Simulation summary

formula & symmetry & case & method & remark & result \\
\hline
AlSe & #194 & - & the RPA on parting layers (on PBEsol's orbitals, with optB86b-vdW's spacing and relaxation) & - & exfoliation energy by the RPA 12.3 meV/Å² \\
Ag3Al & Pmmn & - & DFT (r2SCAN) & - & bulk modulus 109 GPa \\
rock-salt TiN & #225 & temperature: 300, grain: 5 & Boltzmann equation in r2SCAN & - & mean width of the phonons, as a share of their frequency, at 300 K by the Boltzmann equation in r2SCAN 1.28 %; share of the lattice thermal conductivity that is tunnelling between modes at 300 K by the Boltzmann equation in r2SCAN 0.17 % \\
NaAg₂SbS₄ & #154 & - & r2SCAN+rVV10 & - & energy of formation -0.40 eV/atom \\
CuC3H6S3I & P-1 & - & hybrid DFT (HSE06) & - & calculated band gap 2.14 eV \\
Hf₄GaSi & #124 & - & DFT (r2SCAN) & - & elongation of the equilibrium shape 1; flatness of the equilibrium shape 1.03; mean surface energy of the equilibrium shape 2.131 J/m²; formation energy of a 5 nm particle -0.312 eV per atom; sphericity of the equilibrium shape 0.96 \\
X2-Y2SiO5 & C2/c & interstitial Be & r2SCAN, against HSE06's band edges & - & defect's donor level, below the conduction-band bottom 1.04 eV; defect's acceptor level, above the valence-band top 5.47 eV; defect's deepest level, from the nearer band edge 1.09 eV \\
GaSiSe(0001) slab & #166 & - & r2SCAN+D4 & - & ionization energy 5.71 eV \\
Ca₃SiO₄Cl₂(100) slab & #14 & - & DFT (r2SCAN) & - & surface energy 0.56 J/m2 \\
Re3Se4Br & P21/c & gap: G0W0, wavelength: 589, thickness: 500 & r2SCAN+rVV10 with independent particles and G0W0's gap, where absorption reaches 1 per μm & by direct transitions alone, 0.11 eV above the indirect gap & photon energy at which absorption reaches 1 per μm 2.36 eV \\
Y₇Te₂ & #62 & - & r2SCAN+rVV10 & - & density 5.19 g/cm³; energy above competing phases 48 meV/atom; cohesive energy 4.61 eV/atom; states at Fermi level 0.51 per eV per atom \\
LaRuGa3 & Pm-3m & - & r2SCAN+rVV10 & - & net moment 0.00 μB/atom \\
beta-Ba₂TiO₄ & - & - & r2SCAN+rVV10 & - & calculated band gap 4.77 eV \\
zinc-blende BeSe & - & - & DFT (r2SCAN) & - & surface energy of the lowest termination of (001) 0.941 J/m² \\
Zr₄AlN₂(10-10) slab & #194 & - & DFT (r2SCAN) & - & surface energy 1.68 J/m2 \\
Mg₈Pt₄B(111) slab & #227 & - & DFT (r2SCAN) & - & adsorption energy of whole N2 in r2SCAN -0.24 eV \\